DFT-LDA run on AlSc₂YN₄ (space group I-4m2) (remark: doubtful: it includes the strain energy of another functional's geometry) finished: enthalpy of formation = -1.92 eV per atom
PET-MAD-S 1.6+D3(BJ) (machine-learned potential) run on InGa3O6 (space group R3), -2.25% uniaxial strain along [0001], other dimensions held finished: ΔE vs. the undeformed cell = 5.209 meV/atom, uniaxial stress (tension positive) = -7.352 GPa
TPSS run on ScBe₅ (space group P6/mmm) finished: calculated E_gap = 0.00 eV
SevenNet-l3i5 (machine-learned potential) run on TaRuBa₂O₆ (space group P4/mmm) finished: lowest zone-centre optic mode frequency (negative when imaginary) = 87.04 cm⁻¹
PBE+U run on Co₃K₂Cs₂O₅ (space group P-1) finished: largest atomic spin magnetic moment = 2.610 μ_B
GGA-PBE run on Cu2InGaSe4 (space group Ama2) finished: atomic volume = 24.2 A^3/atom
HSE06@PBE run on aluminum tantalate (space group C2/m) finished: calculated E_gap = 6.02 eV
GGA-PBEsol run on GeZnO₂ (space group R-3m) finished: atomic volume = 11.3 A^3/atom
PBE+rVV10L run on Al₄Se₃S (space group P3m1) finished: CBM effective mass = 0.48 mₑ
r²SCAN run on NiAs-type AlP (space group P63/mmc), +1% biaxial strain in the (0001) plane finished: atomic volume = 16.2 A^3/atom
GGA-PBE run on Co₉FeMn₂ (space group P4/mmm) finished: total magnetic moment per atom = 1.80 Bohr magnetons per atom
GGA-PBE run on VHfO₄ (space group R-3m) finished: electronic density of states near the Fermi level (within about 0.2 eV) = 0.485 states/eV per atom, spin polarization near the Fermi level = 100 %, largest atomic spin magnetic moment = 1.050 μ_B
GGA-PBE run on VTiP₂S₆, ultrathin sheet (remark: doubtful) finished: work function φ = 4.19 eV
r²SCAN run on cubic double perovskite WCdSr₂O₆ (space group Fm-3m), external pressure of 2 GPa (remark: doubtful) finished: CBM effective mass = 2.11 mₑ
r²SCAN run on GaAlIn₂P₃As (space group Amm2) finished: a-axis lattice constant = 4.052 Å, cell parameter along the b axis = 8.073 Å, lattice constant c = 11.50 Å, ρ_calc = 4.362 g/cm^3, mean nearest-neighbor separation = 2.437 Å
Stillinger-Weber (force field) run on Cd₂SSe (space group P-4m2), (001) biaxial strain, ε = +3% finished: lowest zone-centre optic mode frequency (negative when imaginary) = 115.6 cm⁻¹